Simulation summary

1. C (Fd-3m, #227), [100] tensile test at a constant confining pressure of 4 GPa, other stresses relaxed, stress and strain measured from the hydrostatically compressed state: RPBE σ_true (tension, ε = 15%) 129.7 GPa, σ_true (tension, ε = 17.5%) 145.5 GPa, σ_true (tension, ε = 20%) 159.1 GPa, σ_true (tension, ε = 22.5%) 171.0 GPa, σ_true (tension, ε = 25%) 181.1 GPa, σ_true (tension, ε = 27.5%) 189.4 GPa
2. ZnInGaO4 (R3m), Fe on Ga's site: DD-RSH-CAM (remark: this method missed its lab check on levels) emission bandwidth at 300 K for electron capture by a center of charge +1 0.76 eV
3. Cl occupying Al sites at the coincidence-lattice interface of IrAl(110) against Ta-terminated TaN(0001) (WC structure), A = 1.14 nm² per solute, coincidence lattice of 9:16 surface meshes, azimuthal rotation 5.9°, TaN strained by -0.4% and -4.2%: DFT-r2SCAN (remark: this method missed its lab check; an idealized interface, with no sites tried inside the TaN; the host has moments that may be an artifact; the conductor would break within itself first) change in Griffith work of interfacial separation per solute atom (Rice-Wang, negative if embrittling), solute on the IrAl fracture surface -2.25 eV, segregation-induced change in W_sep per unit area (solute staying on the IrAl fracture surface) -0.32 J m-2
4. tetragonal (P42/nmc) Hf0.5Zr0.5O2 doped with Y on 6.25% of the cation sites, with compensating vacancies on 1.56% and uncompensated vacancies on 1.56% of the O sites, fully relaxed, single Hf15Zr15Y2O62 SQS: DFT-PBEsol (remark: not checked against measurements) min(a_pc, b_pc, c_pc) 5.072 Å, second-longest pseudocubic lattice parameter 5.077 Å, longest pseudocubic lattice constant 5.147 Å